Calculated properties

According to CCSD(T)//ωB97X-D3(BJ), the gas-phase dissociative electron attachment e⁻ + NbCl4(NHMe) → NbCl4 + NHMe⁻ (remark: not checked against measurements; some of this molecule's thresholds have a large triples correction) has a thermodynamic threshold energy at 0 K of 2.34 eV.

According to B2GP-PLYP-D3(BJ)//ωB97X-D3(BJ), the gas-phase dissociative ionization e⁻ + Cr(CO)4(PMe3) → Cr(CO)4⁺ + PMe3 + 2 e⁻ (remark: not checked against measurements; a ground state's spin is unsure) has a thermodynamic threshold energy at 0 K of 10.21 eV.

At the CCSD(T)//ωB97X-D3(BJ) level, the gas-phase dissociative ionization e⁻ + Y(EtCp) → Y⁺ + EtCp + 2 e⁻ (remark: not checked against measurements; a ground state's spin is unsure) shows a thermodynamic threshold energy at 0 K of 10.35 eV.

At the B2GP-PLYP-D3(BJ)//ωB97X-D3(BJ) level, the gas-phase ion-pair formation e⁻ + WHEt5 → WEt5⁺ + H⁻ + e⁻ (remark: not checked against measurements) shows a thermodynamic threshold energy at 0 K of 7.49 eV.

At the PBE0-D3(BJ)//ωB97X-D3(BJ) level, the gas-phase dissociative ionization e⁻ + IrCp(CO)(thf) → Ir(CO)(thf)⁺ + Cp + 2 e⁻ (thf: tetrahydrofuran) (remark: not checked against measurements) shows a thermodynamic threshold energy at 0 K of 10.03 eV.

According to B2GP-PLYP-D3(BJ)//ωB97X-D3(BJ), the gas-phase dissociative electron attachment e⁻ + Mo(C2Me2)(CO)5 → Mo(CO)5⁻ + MeC≡CMe (C2Me2: 2-butyne) (remark: not checked against measurements) has a thermodynamic threshold energy at 0 K of -0.74 eV.

At the r2SCAN-D4//ωB97X-D3(BJ) level, the gas-phase dissociative ionization e⁻ + AsMe2(OtBu) → AsMe(OtBu)⁺ + CH3 + 2 e⁻ (remark: not checked against measurements) shows a thermodynamic threshold energy at 0 K of 9.47 eV.

At the PBE0-D3(BJ)//ωB97X-D3(BJ) level, the gas-phase ion-pair formation e⁻ + MnCp(CO)2(PH3) → MnCp(CO)2⁻ + PH3⁺ + e⁻ (remark: not checked against measurements; the double hybrid and the other functionals disagree) shows a thermodynamic threshold energy at 0 K of 9.86 eV.